wurtzite GaN (P63mc), interstitial W, charge +3, spin 1/2, about Cs symmetry, nucleus: Ga with 3 N at 1.94 to 1.95 Å, 1 W at 2.40 Å and 5 Ga at 2.48 to 2.56 Å, part of the defect, 2.4 Å from the atom with the most spin / DD-PBE0 on HSE06 geometries (remark: the isotropic part lacks core polarization) / A_iso(⁶⁹Ga) -447 MHz / ⁶⁹Ga anisotropic hyperfine parameter b (A∥ = a + 2b) -9.72 MHz